| Crystal | Space group | System | Functional | Remark | Result | lab value |
|---|---|---|---|---|---|---|
| 4H-silicon carbide | - | -0.5% isotropic strain within the (0001) plane | HSE06@PBE | - | calculated direct band gap 4.405 eV | unstrained SiC (3C, F-43m): smallest direct gap 5.8 eV (X5v-X1c critical point transition, assigned with band calculation, reflectivity) |
| ordered Sn<sub>0.625</sub>Ge<sub>0.375</sub>O | No. 44 | +0.75% isotropic strain within the (001) plane | r2SCAN+rVV10 | - | m<sub>h</sub>* (harmonic average over directions) 1.565 m0; total energy per atom referenced to zero strain 1.179 meV atom⁻¹; avg. in-plane stress (+ = tension) 1.568 GPa | - |
| ordered Zr<sub>0.5</sub>Ti<sub>0.5</sub>GeSe<sub>4</sub> | No. 71 | - | MACE-MPA-0 (machine-learned potential) | without LO-TO splitting | top zone-centre optical mode 189 cm^-1 | - |
| Ba<sub>2</sub>ZrSnO<sub>6</sub> | No. 225 | strained +3.6% in shear between [001] and [110] | r2SCAN+SOC | doubtful | m<sub>h</sub>* (harmonic average over directions) 1.320 m0 | - |
| platinum silicide (PtSi) | No. 225 | - | PBE | - | DOS within ~0.2 eV of E<sub>F</sub> 0.429 states/eV per atom; ⟨v<sub>F</sub>⟩ 9.271 10⁵ m/s; arithmetic mean of the Voigt and Reuss shear moduli 26.81 GPa; Young's modulus (Voigt–Reuss–Hill average) 76.30 GPa; relative energy vs. the Pnma polymorph 338.0 meV atom⁻¹; ν<sub>H</sub> 0.423 | - |
| BiAsS<sub>4</sub> | No. 88 | - | PBE | - | average volume per atom 24.2 A^3/atom | - |
| TiIrNi2Si4 | Pm | on the lattice of TiIrPd2Si4 | PBEsol | - | ⟨d<sub>NN</sub>⟩ 2.427 angstrom; mean first-shell distance at the Ni site 2.544 angstrom | - |
| GaBBi<sub>2</sub> | No. 156 | +1.6% (0001) biaxial strain, out-of-plane dimension fixed | PBE | doubtful | total energy per atom referenced to zero strain 4.265 meV atom⁻¹ | - |